Calculated properties

Within r2SCAN+D3(BJ), a sheet of WSTe (two layers, parallel, S over W) is found to have a cell length a of 3.347 angstrom, an average nearest-neighbor distance ⟨dNN⟩ of 2.523 angstrom, a geometric thickness (center to center of the outermost atoms) of 9.997 angstrom and a center-to-center interlayer distance of 6.628 angstrom. Within PBE, Sc2TaNbAuAg (space group Cm) (1 + 1 superlattice) is found to have a cell volume per atom of 19.3 Å³ per atom. AlLaPt2Si (space group P4/nmm) was studied in MACE-MPA-0 (machine-learned potential), where its ΔHf equals -1.12 eV/atom. A two-dimensional (2D) nanosheet of GaS (bilayer, 180° twist, S above a hollow site) was studied in HSE03, where its calculated band gap equals 2.65 eV. A sheet of InSe (two layers, turned 180°, Se over Se) was studied in HSE06@PBE, where its EA equals 4.30 eV. Within r2SCAN, SSeW (space group P-6m2) ((4,4) superlattice) is found to have a CBM effective mass of 0.56 m₀. Within PBEsol, Au is found to have a calculated band gap of 0.00 eV. In experiments on Au (Fm-3m), the band gap is 0 eV (a metal, no gap). A sheet of TiSe2 (two layers, turned 180°, Se over Se) was studied in LDA, where its near-Fermi-level density of states (DOS, window half-width ≈ 0.2 eV) equals 0.288 states/eV per atom and its bilayer E_bind per unit area equals 0.146 J m⁻². Within PBE+D3(BJ), a two-dimensional (2D) nanosheet of S2SiTa2 is found to have a near-Fermi-level density of states (DOS, window half-width ≈ 0.2 eV) of 0.343 states/eV per atom. Within PET-OMat-S (machine-learned potential), CoNiPt (space group P3m1) is found to have a Hill-averaged shear modulus GH of 97.28 GPa, a VRH-averaged elastic modulus E of 252.5 GPa, an elastic tensor component C11 of 376.3 GPa, an elastic tensor component C12 of 149.6 GPa, an elastic tensor component C13 of 115.6 GPa and an elastic tensor component C33 of 360.5 GPa. Within PBEsol, AlAsGaP (space group Pmm2) ((1,1) superlattice) is found to have a mean bond length at the Al site for 4-fold coordination of 2.409 angstrom. Within LDA, a two-dimensional (2D) nanosheet of PtSSe (remark: doubtful) is found to have an E_vac − E_VBM of 6.53 eV. A two-dimensional (2D) nanosheet of Bi2SeTe2 was studied in revPBE+D3(BJ), where its E_vac − E_VBM equals 5.27 eV. Within PET-MAD-S 1.6 (machine-learned potential), a sheet of PbTl2GeTe2 (remark: doubtful: it includes the strain energy of another functional's geometry) is found to have a ΔHf of -0.03 eV/atom. FePdNi2 (space group Pmm2) was studied in PBEsol, where its cell length a equals 3.604 angstrom, its unit cell dimension b equals 3.629 angstrom, its length of lattice vector c equals 7.207 angstrom, its ρ_calc equals 9.853 g/cm³, its average nearest-neighbor distance ⟨dNN⟩ equals 2.497 angstrom and its mean bond length at the Pd site for 12-fold coordination equals 2.589 angstrom. CoNiPd (space group P3m1) was studied in PBEsol, where its ΔHf equals 0.08 eV/atom. NNb (space group I4_1md) was studied in SCAN (remark: doubtful: it includes the strain energy of another functional's geometry), where its ΔHf equals -1.33 eV/atom. Experimentally, NNb (phase not stated) has a formation enthalpy of -59 kcal/mol (298 K). A sheet of Bi2Te3 (two layers, turned 180°, Te over Te) was studied in HSEsol, where its calculated lowest direct band-gap energy E_dir equals 1.325 eV. CrMoNi6 (space group P2_1/m) ((2,2) superlattice) was studied in PBE (remark: not the ground state), where its near-Fermi-level density of states (DOS, window half-width ≈ 0.4 eV) equals 1.103 states/eV per atom, its DOS spin polarization near EF equals 22.23 % and its maximum site-projected spin moment equals 1.492 Bohr magnetons. zinc-blende GeSi ((1,1) superlattice) was studied in SevenNet-0 (machine-learned potential), where its B0 equals 77 GPa. AgAuCu2Sn2 (space group I4mm) ((1,1) superlattice) was studied in LAK (remark: doubtful: it includes the strain energy of another functional's geometry), where its ΔHf equals 0.13 eV/atom. Fe3MnNi2Pt2 (space group Amm2) was studied in LDA, where its near-Fermi-level density of states (DOS, window half-width ≈ 0.4 eV) equals 1.126 states/eV per atom, its DOS spin polarization near EF equals -25.60 % and its maximum site-projected spin moment equals 3.100 Bohr magnetons. Within PET-MAD-S 1.6 (machine-learned potential), InN4ScY2 (space group R-3m) ((1,1) superlattice) is found to have a Hill-averaged shear modulus GH of 104.9 GPa, a VRH-averaged elastic modulus E of 260.7 GPa, an elastic tensor component C11 of 328.6 GPa, an elastic tensor component C12 of 94.65 GPa, an elastic tensor component C13 of 83.07 GPa and an elastic tensor component C33 of 339.3 GPa. HfO4Sn (space group P2_1/c) was studied in PW91 (remark: doubtful: it includes the strain energy of another functional's geometry), where its ΔHf equals -2.67 eV/atom.